With DFT (r2SCAN), we obtain for FeBiTe in P21/c (remark: doubtful) a mean electron mass of 2.26 m_e.
With DFT (r2SCAN), we obtain for GaPOS3 in No. 1 (remark: doubtful) a mean electron mass of 0.79 m_e.
Calculations on Tl3InH4S4 in No. 1 with SOGGA yield a mean electron mass of 0.28 m_e.
With WC, we obtain for Pb4SSe3 in Pmmm (remark: doubtful: the gap is so narrow that the bands may be inverted) a mean electron mass of 0.12 m_e.
With DFT (r2SCAN), we obtain for Ba2MgS2I2 in No. 139 a mean electron mass of 0.51 m_e.
Calculations on Be3Cd3Se2Te4 in P3m1 with MN12-L yield a mean electron mass of 0.16 m_e.
Calculations on LiSrSb in No. 194 with AM05 yield a mean electron mass of 0.36 m_e.
With HLE17, we obtain for ScTiNO2 in I212121 a mean electron mass of 0.90 m_e.
Calculations on beta-strontium carbodiimide (pressure: 2 GPa) with TPSS yield a mean electron mass of 0.59 m_e.
Calculations on AuCdI3 in No. 12 with PBEsol+D3(BJ) yield a mean electron mass of 0.17 m_e.
With DFT (r2SCAN), we obtain for Ba3CdO4 in Cmmm a mean electron mass of 0.35 m_e.
Calculations on ZrRhP in F-43m with DFT (r2SCAN) yield a mean electron mass of 0.47 m_e.
Calculations on ordered KSe0.25S0.75 in No. 156 with AM05 yield a mean electron mass of 0.59 m_e.
With BEEF-vdW, we obtain for AgGeP in No. 160 a mean electron mass of 0.20 m_e.
With r2SCAN+D3(BJ), we obtain for Ca3CdF4Cl4 in Pm a mean electron mass of 0.66 m_e.
With HSEsol, we obtain for ordered In0.2Ga0.8P in No. 44 (remark: doubtful) a mean electron mass of 0.38 m_e.